Compound	Symmetry	System	Functional	Remark	²⁹Si isotropic hf coupling (A$_{xx}$ + A$_{yy}$ + A$_{zz}$)/3 [MHz]	Anisotropic ²⁹Si hyperfine constant b (A∥ = a + 2b) [MHz]
4H-SiC	P6$_{3}$mc	Fe replacing Si (Fe$_\text{Si}$), 4H polytype, charge -1, spin 5/2, on the hexagonal site of Si, about C3v symmetry, nucleus: Si with 4 C at 1.84 to 1.90 Å, 3.08 Å from the atom with the most spin, mean of 6 alike	r²SCAN on HSE06 geometries	the isotropic part lacks core polarization	-4.37	-0.60
diamond cubic Si	Fd-3m	B on Si's site next to Ga on Si's site, charge -1, spin 1/2, about C3v symmetry, nucleus: Si with 4 Si at 2.36 to 2.37 Å, 5.77 Å from the atom with the most spin, mean of 3 alike	r²SCAN on HSE06 geometries	probably depends on the cell's size; the isotropic part lacks core polarization	-3.36	-1.35